crystal; symmetry; functional; result
Sr2NiZn2As3; P63/mmc; r2SCAN meta-GGA; "Sr 4d projected DOS at the Fermi level (states/eV per Sr atom) 0.13; Ni 3d projected DOS at the Fermi level (states/eV per Ni atom) 1.42; Zn 3d projected DOS at the Fermi level (states/eV per Zn atom) 0.003; As 4s projected DOS at the Fermi level (states/eV per As atom) 0.006; As 4p projected DOS at the Fermi level (states/eV per As atom) 0.23"
Nb7Ti; I4/mmm, tetragonal; r2SCAN meta-GGA; "Ti 3d projected DOS at the Fermi level (states/eV per Ti atom) 1.95; Nb 4d projected DOS at the Fermi level (states/eV per Nb atom) 1.29"
Al6ZnTi; P4/mmm, tetragonal; r2SCAN meta-GGA; "Ti 3d projected DOS at the Fermi level (states/eV per Ti atom) 1.29; Zn 3d projected DOS at the Fermi level (states/eV per Zn atom) 0.012; Al 3p projected DOS at the Fermi level (states/eV per Al atom) 0.19"
Au4CuY5; P4/mmm, tetragonal; r2SCAN meta-GGA; "Y 4d projected DOS at the Fermi level (states/eV per Y atom) 0.63; Cu 3d projected DOS at the Fermi level (states/eV per Cu atom) 0.096; Au 5d projected DOS at the Fermi level (states/eV per Au atom) 0.073"